Simulation summary

compound & space group & system & theory & result \\
\hline
CoTa$_{2}$ & I4/mcm, no. 140 & +1.5% strain applied along the [110] axis & EAM (force field) & energy relative to the unstrained cell 2.227 meV/atom; uniaxial stress, positive in tension 3.074 GPa \\
Ca$_{4}$Zn$_{2}$N$_{2}$BiSb & P4/mmm, no. 123 & sheared by +4.5% between the [001] and [110] axes & MACE-MPA-0 (machine-learned potential) & energy relative to the unstrained cell 5.801 meV/atom; shear stress 1.972 GPa \\